Calculated properties

Compound, Symmetry, System, Functional, Remark, Result
Na2TlPS4, I-42m, -, SevenNet-l3i5 (machine-learned potential), without LO-TO splitting, highest zone-center phonon 500 cm-1
LiLa2AuO2S2, P-4m2, -, GW (G0W0@HSE06), -, calculated band gap 2.83 eV
ordered Cd0.625Hg0.375S, P3m1, +1.6% biaxial strain in the (11-20) plane, GGA-PBEsol, -, volume 25.4 Å³/atom
MnCo2In3, P4/mmm, -, GGA-PBEsol, -, elastic constant C13 107.2 GPa; elastic constant C33 141.2 GPa; elastic constant C44 85.56 GPa; largest spin moment on one atom 3.077 μB; Poisson's ratio (Hill average) 0.306; longitudinal speed of sound in a polycrystal 4.528 km/s